Simulation summary

With r2SCAN ΔSCF on r2SCAN+rVV10 geometries, we obtain for a surface Mo atom (bonded to O and 10 Mo, and to O of the adsorbate; 1.0 Å below the adsorbate-free surface's top heavy atom) beside reacted Hf(MeCp)2Me(OMe) (split into C13H17HfO (on Mo and O) and CH3 (on Mo)) on Mo(110)-(2×1) with 0.5 ML of O in threefold hollow sites (coverage = 0.55/nm2) (remark: its lab check passed, but had no case like this; other products may be lower) a binding energy of the Mo 3d5/2 photoemission line (zero at the Fermi level, calibrated using one measured line) of 228.11 eV, a Mo 3d5/2 binding energy shift relative to the substrate peak of 0.22 eV, an initial-state part of BE(Mo 3d5/2) − BE(substrate Mo 3d5/2) of 0.38 eV and a Mo 3d5/2 core-level shift from the substrate line (final-state part only) of -0.16 eV.